Relaxed structures from a DFT study of interstitial H near the interface of nitrided SiO2 on the polar faces of 4H-SiC

They can include metastable forms and reference structures, such as a clean host or a free molecule. Learned potentials proposed many of the starting structures, and made any amorphous part.

A periodic cell (C83H4N13O62Si122, charge +1), relaxed in r2SCAN:
284
Lattice="11.0972 0 0 -0.4268 11.089 0 -0.4669 -0.38 26.8402" pbc="T T T"
C 7.989 0.711 0.533
C 2.029 2.067 0.704
C 6.344 6.523 0.745
C 3.288 7.296 0.683
C 0.211 7.957 0.675
C 10.133 2.949 0.779
N 5.008 1.386 0.918
C 1.218 5.067 0.855
N 8.376 8.797 0.883
N 5.409 9.576 0.862
N 2.455 10.257 0.937
N 10.549 10.976 0.885
N 7.095 3.618 0.961
N 4.194 4.292 0.967
N 9.252 5.839 0.993
Si 7.106 10.019 1.24
Si 1.582 0.332 1.344
Si 9.737 1.142 1.278
Si 6.682 1.911 1.327
Si 3.757 2.597 1.347
Si 5.029 7.86 1.264
Si 1.997 8.558 1.32
Si 10.05 9.296 1.281
Si 4.142 10.765 1.348
Si 0.767 3.34 1.408
Si 8.78 4.152 1.394
Si 5.841 4.787 1.421
Si 2.946 5.524 1.414
Si 8.049 7.087 1.39
Si -0.154 6.259 1.451
C 1.582 0.382 3.24
C 9.696 1.141 3.192
C 6.717 1.87 3.234
C 4.996 7.781 3.189
C 1.995 8.504 3.222
C 10.129 9.246 3.202
C 7.131 10.04 3.183
C 4.144 10.742 3.243
C 3.715 2.598 3.252
C 0.748 3.341 3.281
C 8.838 4.113 3.271
C 5.856 4.836 3.294
C 2.884 5.571 3.286
C -0.118 6.295 3.308
C 7.981 7.066 3.271
Si 8.432 2.385 3.79
Si 6.699 8.305 3.849
Si 8.845 10.492 3.83
Si 6.274 0.149 3.861
Si 3.289 0.875 3.881
Si 0.313 1.611 3.867
Si 5.425 3.1 3.881
Si 2.455 3.838 3.901
Si 10.553 4.569 3.904
Si 7.554 5.34 3.903
Si 4.582 6.073 3.895
Si 1.592 6.793 3.898
Si 9.691 7.545 3.894
Si 3.711 9.011 3.853
Si 0.726 9.743 3.864
H 7.947 1.327 5.562
C 8.442 2.308 5.731
C 6.275 0.154 5.785
C 3.296 0.877 5.78
C 0.332 1.61 5.766
C 5.409 3.118 5.78
C 2.44 3.845 5.788
C 10.526 4.549 5.79
C 7.549 5.316 5.791
C 4.576 6.074 5.786
C 1.58 6.788 5.791
C 9.685 7.536 5.784
C 6.695 8.288 5.763
C 3.709 9.006 5.766
C 0.728 9.737 5.766
C 8.844 10.49 5.751
Si 1.597 0.363 6.397
Si 9.784 1.08 6.419
Si 3.7 2.607 6.412
Si 0.738 3.34 6.407
Si 8.818 4.11 6.418
Si 5.839 4.845 6.423
Si 2.872 5.571 6.413
Si -0.135 6.302 6.407
Si 7.979 7.055 6.414
Si 4.992 7.791 6.415
Si 2.004 8.511 6.418
Si 10.123 9.252 6.408
Si 7.132 9.995 6.414
Si 4.129 10.724 6.413
Si 6.557 1.878 6.491
C 1.585 0.366 8.276
C 9.696 1.107 8.275
C 6.698 1.87 8.326
C 3.727 2.607 8.288
C 0.734 3.34 8.284
C 8.817 4.078 8.271
C 5.843 4.827 8.308
C 2.875 5.566 8.29
C -0.138 6.306 8.281
C 7.978 7.045 8.305
C 4.99 7.782 8.306
C 2.003 8.512 8.316
C 10.118 9.261 8.301
C 7.126 9.997 8.3
C 4.137 10.729 8.308
Si -0.109 -0.111 8.944
Si 7.989 0.625 8.939
Si 2.029 2.081 8.893
Si 10.098 2.841 8.874
Si 1.163 5.098 8.893
Si 9.265 5.809 8.933
Si 6.268 6.554 8.948
Si 8.413 8.772 8.943
Si 4.975 1.364 8.958
Si 7.121 3.607 8.952
Si 4.137 4.333 8.953
Si 3.286 7.282 8.959
Si 0.291 8.021 8.953
Si 5.417 9.496 8.951
Si 2.426 10.233 8.959
C 10.084 2.84 10.717
C -0.11 -0.095 10.842
C 7.987 0.638 10.829
C 4.988 1.369 10.841
C 2.042 2.072 10.751
C 7.135 3.602 10.834
C 1.163 5.11 10.751
C 9.268 5.801 10.831
C 6.272 6.549 10.839
C 8.413 8.782 10.833
C 5.412 9.489 10.847
C 4.144 4.332 10.857
C 3.278 7.274 10.863
C 0.277 8.019 10.858
C 2.421 10.232 10.867
Si 0.731 3.339 11.162
Si 9.709 1.147 11.445
Si 8.864 4.068 11.449
Si 7.987 7.051 11.444
Si 1.589 0.398 11.513
Si 6.698 1.877 11.451
Si 3.699 2.606 11.474
Si 5.861 4.828 11.489
Si 2.842 5.545 11.498
Si -0.123 6.279 11.496
Si 4.983 7.755 11.501
Si 1.982 8.498 11.495
Si 10.117 9.282 11.484
Si 7.118 10.002 11.462
Si 4.137 10.727 11.473
C 0.732 3.333 12.884
C 9.724 1.175 13.339
C 6.683 1.888 13.315
C 7.997 7.062 13.305
C 7.109 10.013 13.345
C 3.686 2.615 13.378
C 8.899 4.054 13.363
C 5.902 4.837 13.397
C 2.823 5.508 13.432
C -0.13 6.257 13.446
C 4.967 7.727 13.419
C 1.966 8.49 13.375
C 10.111 9.316 13.389
C 4.136 10.716 13.359
C 1.591 0.42 13.498
Si 0.357 1.843 13.909
Si 8.405 2.362 13.935
Si 2.211 3.741 13.901
Si -0.376 4.388 13.914
Si 7.66 5.336 13.934
Si 3.682 8.987 13.938
Si 6.254 0.164 13.957
Si 3.333 0.892 14.018
Si 5.421 3.133 14
Si 9.675 7.588 13.967
Si 6.698 8.268 13.979
Si 8.803 10.557 13.954
Si 4.55 5.968 14.065
Si 1.566 6.738 14.092
Si 0.717 9.747 14.081
C 0.733 3.303 15.206
O 7.952 5.46 15.546
H 6.71 8.262 15.459
O 3.639 0.974 15.64
O 8.39 2.195 15.573
O 3.486 8.95 15.559
O 8.554 10.743 15.587
N 6.302 0.415 15.698
O 4.551 5.686 15.702
N 9.502 7.785 15.675
N 5.377 3.11 15.758
N 0.735 9.435 15.825
N 1.634 6.803 15.867
Si 7.924 0.758 16.206
Si 5.058 1.471 16.306
H 0.718 3.277 16.294
Si 2.134 8.446 16.306
Si 8.988 6.327 16.442
Si 5.013 4.503 16.742
O 10.361 5.452 16.698
Si -0.625 8.785 16.709
Si 0.613 6.262 17.184
O 6.129 5.178 17.717
O 0.031 7.691 17.728
O 7.918 0.873 17.783
O 3.914 3.939 17.834
O 8.228 6.778 17.763
O 2.595 8.428 17.83
O 9.755 9.699 17.832
O 4.909 1.526 17.92
Si 6.877 6.354 18.533
O 1.165 5.661 18.607
O 5.958 7.68 18.693
O 0.286 0.655 18.829
Si 3.997 2.6 18.762
O 2.517 1.998 18.975
Si 10.012 10.478 19.223
Si 7.623 0.39 19.289
O 6.03 10.345 19.333
Si 2.472 8.86 19.369
O 2.08 10.428 19.379
Si 1.725 0.746 19.575
Si 5.538 8.84 19.747
O 9.007 -0.233 19.801
O 7.437 5.813 19.941
Si 0.688 6.379 20.026
O 3.95 8.779 20.005
O 7.41 1.741 20.146
O 10.147 6.22 20.116
O 1.434 7.84 20.097
O 4.632 2.826 20.221
O -0.375 9.807 20.558
Si 8.81 5.526 20.752
O 8.933 3.898 20.87
O 6.232 8.444 21.147
O 1.417 0.865 21.176
Si 7.924 2.715 21.346
O 1.201 5.649 21.386
Si 5.133 2.625 21.74
Si 0.211 10.669 21.826
O 6.554 3.388 21.917
O 5.432 1.077 22.145
O 8.58 6.148 22.218
O 7.587 10.433 22.159
O 8.661 1.84 22.5
Si 6.603 9.209 22.503
O 10.527 0.034 22.776
O 3.989 3.128 22.752
O 1.264 9.9 22.793
Si 8.974 0.328 22.993
Si 1.303 5.785 22.986
O 5.304 9.811 23.249
O 2.363 6.922 23.434
Si 5.275 0.241 23.521
Si 7.731 6.62 23.485
O 7.337 8.173 23.46
O 1.832 4.379 23.555
O 6.398 5.714 23.659
O -0.088 6.142 23.723
O 3.716 0.23 23.868
Si 3.189 3.669 24.033
Si 2.036 10.356 24.149
O 8.627 0.017 24.566
O 4.595 7.325 24.713
O 6.135 0.875 24.768
O 4.202 4.686 24.783
Si 5.301 5.866 24.822
O 8.637 6.539 24.806
Si 2.996 7.528 24.782
O 2.572 9.06 24.932
O 1.507 0.13 25.123
O 2.656 2.539 25.067
Si 10.13 6.061 25.076
O -0.05 2.162 25.193
O 8.267 2.379 25.339
Si 7.599 0.875 25.488
O 9.991 4.478 25.451
Si 1.428 1.656 25.661
Si 9.738 2.919 25.794
O 2.521 6.704 26.112
O -0.285 7.152 26.111
O 6.142 5.858 26.202
H 0.796 4.694 26.604

A periodic cell (C83H4N13O62Si122, net moment 1 μB), relaxed in r2SCAN:
284
Lattice="11.0972 0 0 -0.4268 11.089 0 -0.4669 -0.38 26.8402" pbc="T T T"
C 7.985 0.7 0.54
C 2.025 2.057 0.709
C 3.286 7.287 0.693
C 0.208 7.946 0.684
C 10.129 2.937 0.792
C 6.34 6.514 0.751
N 5.004 1.375 0.919
C 1.214 5.056 0.861
N 8.375 8.786 0.882
N 5.405 9.564 0.864
N 2.449 10.247 0.939
N 10.544 10.968 0.892
N 7.094 3.606 0.966
N 4.192 4.283 0.968
N 9.25 5.823 1.002
Si 9.729 1.132 1.302
Si 6.68 1.9 1.346
Si 5.027 7.851 1.278
Si 1.994 8.549 1.331
Si 10.046 9.287 1.292
Si 7.103 10.006 1.251
Si 1.576 0.322 1.357
Si 3.755 2.586 1.356
Si 0.763 3.33 1.422
Si 8.776 4.134 1.425
Si 5.841 4.775 1.431
Si 2.943 5.513 1.424
Si 8.049 7.076 1.398
Si 4.138 10.756 1.359
Si -0.159 6.248 1.464
C 1.577 0.376 3.247
C 9.685 1.129 3.205
C 6.709 1.854 3.237
C 4.993 7.771 3.196
C 1.992 8.495 3.228
C 10.126 9.237 3.207
C 7.129 10.027 3.182
C 4.142 10.731 3.247
C 3.709 2.588 3.251
C 0.744 3.331 3.289
C 8.831 4.086 3.293
C 5.855 4.827 3.296
C 2.882 5.561 3.292
C -0.12 6.285 3.315
C 7.98 7.058 3.271
Si 8.838 10.484 3.842
Si 6.276 0.138 3.876
Si 3.286 0.867 3.888
Si 0.3 1.602 3.881
Si 8.409 2.349 3.878
Si 5.423 3.087 3.887
Si 2.452 3.826 3.91
Si 10.546 4.559 3.92
Si 7.557 5.329 3.911
Si 4.583 6.061 3.903
Si 1.591 6.784 3.906
Si 9.69 7.537 3.902
Si 6.699 8.296 3.857
Si 3.71 9.004 3.862
Si 0.722 9.736 3.871
C 6.276 0.134 5.778
C 3.289 0.869 5.784
C 0.302 1.604 5.775
C 8.427 2.335 5.765
C 5.412 3.085 5.77
C 2.445 3.832 5.795
C 10.551 4.567 5.799
C 7.562 5.342 5.786
C 4.579 6.063 5.791
C 1.588 6.789 5.796
C 9.69 7.536 5.79
C 6.695 8.283 5.767
C 3.711 9.002 5.771
C 0.727 9.734 5.771
C 8.838 10.475 5.751
Si 1.582 0.367 6.396
Si 9.695 1.102 6.391
Si 6.708 1.862 6.414
Si 3.72 2.596 6.409
Si 0.734 3.333 6.406
Si 8.829 4.081 6.405
Si 5.856 4.818 6.421
Si 2.876 5.561 6.413
Si -0.128 6.302 6.408
Si 7.98 7.055 6.415
Si 4.994 7.782 6.414
Si 2.008 8.511 6.418
Si 10.119 9.256 6.408
Si 7.128 9.998 6.403
Si 4.141 10.727 6.409
H 7.133 3.576 7.069
C 1.584 0.364 8.279
C 9.69 1.103 8.273
C 6.701 1.839 8.322
C 3.733 2.602 8.29
C 0.738 3.335 8.289
C 8.849 4.095 8.295
C 5.832 4.835 8.326
C 2.874 5.562 8.294
C -0.132 6.31 8.287
C 7.981 7.045 8.311
C 4.992 7.78 8.309
C 2.006 8.51 8.319
C 10.12 9.259 8.305
C 7.128 9.991 8.3
C 4.137 10.725 8.309
Si -0.116 -0.107 8.934
Si 7.99 0.621 8.938
Si 4.991 1.361 8.944
Si 2.035 2.078 8.889
Si 10.1 2.834 8.872
Si 7.13 3.592 8.935
Si 1.162 5.095 8.891
Si 9.272 5.811 8.937
Si 6.271 6.554 8.948
Si 8.413 8.771 8.94
Si 5.42 9.496 8.945
Si 4.137 4.327 8.952
Si 3.288 7.279 8.956
Si 0.293 8.022 8.951
Si 2.429 10.234 8.954
C 10.087 2.834 10.722
C -0.108 -0.097 10.842
C 7.99 0.632 10.836
C 4.99 1.366 10.839
C 2.044 2.069 10.752
C 7.138 3.598 10.837
C 1.164 5.106 10.754
C 9.272 5.804 10.84
C 6.276 6.547 10.845
C 8.415 8.78 10.836
C 5.414 9.486 10.848
C 4.145 4.328 10.862
C 3.28 7.271 10.865
C 0.28 8.018 10.862
C 2.424 10.229 10.867
Si 0.733 3.335 11.159
Si 9.71 1.143 11.443
Si 6.7 1.873 11.446
Si 8.866 4.065 11.443
Si 7.99 7.05 11.444
Si 1.59 0.395 11.506
Si 3.703 2.6 11.469
Si 5.865 4.823 11.483
Si 2.844 5.541 11.495
Si -0.12 6.277 11.494
Si 4.986 7.753 11.498
Si 1.985 8.496 11.492
Si 10.119 9.281 11.48
Si 7.12 9.999 11.46
Si 4.14 10.726 11.468
C 0.735 3.329 12.884
C 9.726 1.171 13.343
C 6.684 1.884 13.317
C 7.998 7.059 13.309
C 7.11 10.009 13.349
C 3.689 2.612 13.38
C 8.902 4.051 13.365
C 5.904 4.833 13.4
C 2.825 5.505 13.435
C 4.968 7.725 13.422
C 1.968 8.487 13.378
C 10.113 9.313 13.392
C 4.137 10.713 13.36
C 1.592 0.417 13.5
C -0.127 6.254 13.45
Si 0.359 1.84 13.908
Si 8.407 2.359 13.934
Si 2.214 3.737 13.9
Si -0.374 4.384 13.91
Si 7.662 5.332 13.933
Si 3.684 8.985 13.937
Si 6.255 0.16 13.954
Si 3.334 0.889 14.016
Si 5.423 3.129 13.997
Si 9.677 7.585 13.965
Si 6.699 8.264 13.98
Si 8.805 10.554 13.953
Si 4.552 5.965 14.062
Si 1.568 6.735 14.091
Si 0.718 9.746 14.078
C 0.736 3.301 15.206
O 7.952 5.455 15.549
H 6.71 8.258 15.461
O 3.639 0.97 15.642
O 8.39 2.192 15.575
O 3.488 8.947 15.562
O 8.555 10.739 15.59
N 6.302 0.41 15.7
O 4.552 5.684 15.705
N 9.505 7.78 15.678
N 5.377 3.105 15.759
N 0.736 9.434 15.828
N 1.635 6.801 15.871
Si 7.924 0.755 16.203
Si 5.059 1.466 16.303
H 0.72 3.276 16.295
Si 2.135 8.444 16.303
Si 8.988 6.324 16.44
Si 5.013 4.498 16.739
O 10.36 5.449 16.709
Si -0.622 8.781 16.708
Si 0.613 6.261 17.186
O 6.127 5.172 17.72
O 0.031 7.69 17.733
O 7.919 0.869 17.782
O 3.916 3.935 17.838
O 8.228 6.774 17.764
O 2.594 8.43 17.831
O 9.755 9.694 17.835
O 4.909 1.52 17.92
Si 6.877 6.349 18.531
O 1.163 5.66 18.611
O 5.958 7.676 18.694
O 0.286 0.651 18.828
Si 3.999 2.595 18.761
O 2.517 1.994 18.977
Si 10.012 10.474 19.223
Si 7.623 0.387 19.287
O 6.032 10.34 19.334
Si 2.471 8.857 19.369
O 2.081 10.426 19.387
Si 1.724 0.743 19.577
Si 5.539 8.835 19.748
O 9.008 -0.234 19.802
O 7.435 5.809 19.941
Si 0.684 6.378 20.028
O 3.95 8.775 20.005
O 7.409 1.738 20.144
O 10.143 6.218 20.118
O 1.434 7.838 20.1
O 4.631 2.816 20.223
O -0.376 9.806 20.559
Si 8.807 5.522 20.755
O 8.929 3.894 20.871
O 6.232 8.44 21.147
O 1.41 0.866 21.177
Si 7.921 2.71 21.348
O 1.193 5.649 21.39
Si 5.13 2.616 21.744
Si 0.208 10.668 21.829
O 6.55 3.383 21.915
O 5.436 1.071 22.149
O 8.574 6.144 22.22
O 7.588 10.425 22.16
O 8.657 1.833 22.499
Si 6.602 9.202 22.507
O 10.522 0.031 22.777
O 3.984 3.117 22.753
O 1.264 9.899 22.792
Si 8.968 0.323 23.001
Si 1.293 5.779 22.993
O 5.302 9.805 23.247
O 2.347 6.92 23.439
Si 5.276 0.236 23.528
O 1.831 4.371 23.547
Si 7.728 6.611 23.493
O 7.335 8.165 23.46
O 6.396 5.705 23.661
O -0.099 6.125 23.728
O 3.715 0.226 23.862
Si 3.184 3.659 24.037
Si 2.035 10.355 24.151
O 8.619 0.006 24.569
O 4.589 7.316 24.69
O 6.137 0.866 24.77
O 4.199 4.679 24.778
Si 5.296 5.86 24.825
O 8.634 6.53 24.809
Si 2.991 7.522 24.785
O 2.574 9.058 24.926
O 1.502 0.127 25.117
O 2.647 2.531 25.065
Si 10.126 6.048 25.09
O -0.057 2.154 25.2
O 8.267 2.365 25.342
Si 7.597 0.863 25.508
O 9.982 4.465 25.454
Si 1.421 1.649 25.674
Si 9.732 2.907 25.813
O 2.526 6.7 26.115
O -0.287 7.142 26.114
O 6.132 5.862 26.202
H 0.793 4.683 26.611

A periodic cell (C83H4N13O62Si122, net moment 1 μB), relaxed in r2SCAN:
284
Lattice="11.0972 0 0 -0.4268 11.089 0 -0.4669 -0.38 26.8402" pbc="T T T"
C 7.987 0.702 0.541
C 2.025 2.061 0.716
C 3.286 7.291 0.698
C 0.209 7.951 0.69
C 10.131 2.939 0.794
C 6.341 6.52 0.752
N 5.001 1.379 0.919
C 1.214 5.061 0.868
N 8.375 8.789 0.89
N 5.405 9.569 0.87
N 2.448 10.252 0.945
N 10.543 10.972 0.901
N 7.093 3.61 0.968
N 4.189 4.286 0.969
N 9.25 5.83 1.003
Si 9.728 1.137 1.311
Si 6.678 1.9 1.34
Si 5.027 7.856 1.284
Si 1.993 8.553 1.336
Si 10.046 9.291 1.299
Si 7.104 10.009 1.257
Si 1.576 0.327 1.364
Si 3.756 2.59 1.365
Si 0.763 3.334 1.428
Si 8.779 4.139 1.421
Si 5.838 4.781 1.425
Si 2.943 5.517 1.429
Si 8.049 7.079 1.407
Si 4.138 10.761 1.364
Si -0.159 6.253 1.469
C 9.684 1.136 3.216
C 6.706 1.834 3.221
C 4.992 7.78 3.202
C 1.992 8.5 3.234
C 10.126 9.241 3.214
C 7.13 10.027 3.189
C 1.578 0.381 3.254
C 3.715 2.594 3.262
C 0.749 3.335 3.296
C 8.855 4.097 3.28
C 5.839 4.85 3.283
C 2.879 5.567 3.298
C -0.118 6.293 3.321
C 7.981 7.059 3.282
C 4.139 10.735 3.253
Si 8.838 10.49 3.849
Si 6.275 0.135 3.878
Si 3.288 0.874 3.895
Si 0.299 1.607 3.888
Si 8.397 2.364 3.889
Si 5.443 3.096 3.9
Si 2.457 3.83 3.916
Si 10.555 4.565 3.923
Si 7.554 5.319 3.922
Si 4.577 6.072 3.906
Si 1.59 6.79 3.911
Si 9.689 7.541 3.909
Si 6.701 8.297 3.863
Si 3.709 9.01 3.867
Si 0.722 9.741 3.877
H 7.122 3.575 4.585
C 6.276 0.138 5.784
C 3.29 0.874 5.791
C 0.302 1.608 5.782
C 8.418 2.347 5.798
C 5.424 3.093 5.804
C 2.446 3.836 5.801
C 10.55 4.572 5.805
C 7.559 5.333 5.815
C 4.579 6.067 5.796
C 1.588 6.793 5.803
C 9.689 7.539 5.797
C 6.695 8.285 5.774
C 3.711 9.006 5.777
C 0.727 9.738 5.777
C 8.837 10.48 5.758
Si 1.582 0.371 6.402
Si 9.696 1.106 6.401
Si 6.706 1.856 6.429
Si 3.719 2.6 6.419
Si 0.736 3.337 6.412
Si 8.839 4.088 6.419
Si 5.848 4.83 6.433
Si 2.875 5.566 6.419
Si -0.127 6.307 6.414
Si 7.981 7.059 6.424
Si 4.995 7.787 6.42
Si 2.008 8.515 6.425
Si 10.119 9.26 6.414
Si 7.129 10.001 6.409
Si 4.141 10.731 6.415
C 1.585 0.367 8.285
C 9.692 1.106 8.282
C 6.706 1.864 8.317
C 3.732 2.606 8.299
C 0.736 3.339 8.295
C 8.829 4.092 8.29
C 5.848 4.825 8.32
C 2.878 5.565 8.3
C -0.132 6.311 8.293
C 7.982 7.049 8.319
C 4.993 7.781 8.315
C 2.007 8.514 8.325
C 10.12 9.263 8.311
C 7.128 9.998 8.306
C 4.14 10.73 8.315
Si -0.115 -0.104 8.942
Si 7.988 0.631 8.942
Si 4.997 1.368 8.947
Si 2.033 2.081 8.896
Si 10.095 2.84 8.876
Si 7.132 3.596 8.944
Si 1.164 5.098 8.897
Si 9.269 5.809 8.94
Si 8.413 8.777 8.947
Si 4.143 4.33 8.956
Si 6.273 6.551 8.952
Si 3.289 7.282 8.962
Si 0.293 8.025 8.957
Si 5.421 9.499 8.952
Si 2.431 10.238 8.96
C 10.088 2.839 10.726
C -0.107 -0.094 10.848
C 7.99 0.637 10.84
C 4.993 1.37 10.843
C 2.045 2.072 10.758
C 7.139 3.601 10.839
C 1.166 5.11 10.76
C 9.273 5.805 10.843
C 6.276 6.549 10.848
C 8.416 8.783 10.842
C 4.147 4.332 10.865
C 3.281 7.274 10.871
C 0.281 8.021 10.868
C 5.415 9.488 10.854
C 2.425 10.233 10.873
Si 0.733 3.338 11.164
Si 9.711 1.147 11.447
Si 8.867 4.068 11.448
Si 7.991 7.052 11.448
Si 1.591 0.398 11.512
Si 6.701 1.876 11.452
Si 3.705 2.604 11.473
Si 5.866 4.826 11.489
Si 2.846 5.544 11.5
Si -0.119 6.28 11.498
Si 4.987 7.756 11.503
Si 1.986 8.499 11.497
Si 10.12 9.284 11.486
Si 7.121 10.003 11.466
Si 4.141 10.73 11.473
C 0.736 3.333 12.889
C 9.727 1.175 13.347
C 6.686 1.888 13.322
C 7.999 7.062 13.313
C 3.69 2.615 13.384
C 8.903 4.055 13.37
C 5.905 4.836 13.404
C 2.827 5.508 13.44
C 4.97 7.728 13.426
C 1.969 8.49 13.384
C 10.114 9.316 13.398
C 7.112 10.013 13.354
C 4.138 10.717 13.364
C 1.594 0.421 13.506
C -0.126 6.257 13.455
Si 0.36 1.843 13.913
Si 8.408 2.363 13.939
Si 2.215 3.74 13.904
Si -0.373 4.387 13.915
Si 7.664 5.335 13.938
Si 3.685 8.988 13.942
Si 6.257 0.164 13.959
Si 3.336 0.892 14.021
Si 5.424 3.132 14.002
Si 9.678 7.588 13.97
Si 6.7 8.268 13.985
Si 8.806 10.558 13.958
Si 4.553 5.968 14.067
Si 1.569 6.738 14.095
Si 0.719 9.749 14.084
C 0.737 3.304 15.211
H 6.712 8.26 15.466
O 3.641 0.973 15.647
O 8.391 2.196 15.58
O 7.954 5.458 15.553
O 3.49 8.95 15.567
O 8.557 10.742 15.595
N 6.303 0.413 15.705
O 4.554 5.687 15.709
N 9.507 7.782 15.683
N 5.379 3.109 15.764
N 0.738 9.436 15.834
N 1.636 6.803 15.876
Si 7.926 0.758 16.208
Si 5.06 1.47 16.308
H 0.721 3.279 16.3
Si 2.137 8.446 16.308
Si 8.99 6.326 16.445
Si 5.015 4.501 16.744
O 10.362 5.451 16.714
Si -0.621 8.783 16.713
Si 0.615 6.263 17.191
O 6.129 5.175 17.724
O 0.034 7.692 17.738
O 7.92 0.872 17.787
O 3.918 3.938 17.842
O 8.23 6.777 17.769
O 2.597 8.431 17.836
O 9.756 9.695 17.84
O 4.911 1.524 17.925
Si 6.879 6.353 18.535
O 1.166 5.662 18.616
O 5.96 7.679 18.698
O 0.29 0.652 18.831
Si 4.001 2.598 18.766
O 2.519 1.996 18.981
Si 10.014 10.476 19.227
Si 7.626 0.391 19.292
O 6.035 10.343 19.34
Si 2.474 8.859 19.374
O 2.084 10.428 19.391
Si 1.727 0.745 19.581
O 9.011 -0.228 19.806
Si 5.542 8.838 19.753
O 7.437 5.813 19.946
Si 0.687 6.38 20.034
O 3.953 8.778 20.009
O 7.411 1.742 20.148
O 10.145 6.221 20.122
O 1.437 7.84 20.105
O 4.632 2.82 20.228
O -0.373 9.808 20.563
Si 8.809 5.526 20.759
O 8.931 3.898 20.876
O 1.413 0.868 21.18
O 6.236 8.441 21.151
Si 7.923 2.714 21.352
O 1.194 5.651 21.395
Si 5.132 2.621 21.749
Si 0.211 10.671 21.833
O 6.552 3.387 21.92
O 5.438 1.075 22.153
O 8.578 6.15 22.223
O 7.589 10.43 22.161
O 8.659 1.837 22.503
Si 6.605 9.206 22.509
O 10.524 0.034 22.779
O 3.987 3.122 22.758
O 1.266 9.904 22.797
Si 8.97 0.326 23.003
Si 1.294 5.782 22.999
O 5.304 9.808 23.249
O 2.345 6.925 23.444
Si 5.279 0.239 23.531
Si 7.732 6.617 23.496
O 7.34 8.171 23.464
O 1.834 4.376 23.555
O 6.398 5.712 23.662
O -0.098 6.127 23.734
O 3.718 0.23 23.867
Si 3.188 3.664 24.043
Si 2.037 10.359 24.157
O 8.623 0.007 24.57
O 4.589 7.322 24.689
O 6.141 0.867 24.773
O 4.204 4.683 24.784
Si 5.299 5.868 24.826
O 8.636 6.534 24.813
Si 2.992 7.527 24.79
O 2.574 9.062 24.933
O 1.506 0.132 25.124
O 2.652 2.535 25.072
Si 10.127 6.051 25.096
O -0.051 2.16 25.202
O 8.271 2.365 25.344
Si 7.602 0.863 25.51
O 9.982 4.467 25.459
Si 1.425 1.653 25.68
Si 9.736 2.909 25.816
O 2.53 6.704 26.12
O -0.286 7.145 26.12
O 6.136 5.877 26.202
H 0.791 4.686 26.617
